| Formula | Symmetry | System | Theory | Remark | Result |
|---|---|---|---|---|---|
| LiNbO3-type ZnSnO3 | - | +4.5% uniaxial strain along [1-100], other dimensions held | r2SCAN | - | mean distance to the nearest neighbour 2.025 Å; shortest distance from Sn to its first shell of neighbours 2.050 Å; longest distance from Sn to its first shell of neighbours 2.151 Å |
| Mg4SiGeO8 | F-43m | - | rigid-ion Morse (force field) | - | bulk modulus 174 GPa |
| LiBaAlSb2 | I-4m2 | - | SOGGA11 | - | energy of formation -0.9 eV/atom |
| K2SnTaO6 | Fm-3m, No. 225 | - | r2SCAN | - | density of states within about 0.2 eV of the Fermi level 0.504 states/eV per atom |
| HfGe4SiN8 | R3m, No. 160 | - | PBEsol | - | elastic Debye temperature 680.5 K |
| AlTiZnGa | Pmmm | - | HSEsol | without LO-TO splitting | top optical phonon 352 cm-1 |
| Mg2ScWS3O3 | P1, No. 1 | - | SCAN+rVV10 | doubtful: it includes the strain energy of another functional's geometry | energy of formation -2.0 eV/atom |
| Mo8Pd | I4/mmm, No. 139 | on the lattice of Nb8Pd | MACE-MPA-0 (machine-learned potential) | - | lowest optical phonon at the zone centre (negative if imaginary) -41.32 cm⁻¹ |
| In5PSb4 | R3m | +1.5% biaxial strain in the (0001) plane | r2SCAN | - | volume 34 Å³/atom |
| LiVTe2 | P6_3/mmc, No. 194 | -1% biaxial strain in the (0001) plane | r2SCAN | - | energy relative to the unstrained cell 1.685 meV/atom; mean in-plane stress, positive in tension -1.249 GPa |
| YMn2Pb2 | I4/mmm | - | r2SCAN | not the ground state | lowest optical phonon at the zone centre (negative if imaginary) 33.58 cm⁻¹ |
| Ga5AlAs4Sb2 | P3m1 | - | PBEsol | - | elastic constant C44 29.09 GPa; Poisson's ratio (Hill average) 0.262; Vickers hardness (empirical estimate) 5.235 GPa; longitudinal speed of sound in a polycrystal 4.561 km/s; transverse speed of sound in a polycrystal 2.591 km/s; elastic Debye temperature 294.8 K |
| NaO8 | F222, No. 22 | - | PBEsol | - | energy of formation -0.4 eV/atom |
| TiIrCoGe | I-4m2, No. 119 | - | PBEsol | - | energy of formation -0.6 eV/atom |
| Hg3ZnTe4 | Pm, No. 6 | -3.6% uniaxial strain along [100] | GAM | without LO-TO splitting | top optical phonon 149 cm-1 |
| ScIn3GaN5 | R3m | -0.75% biaxial strain in the (0001) plane | HISS | - | volume 14 Å³/atom |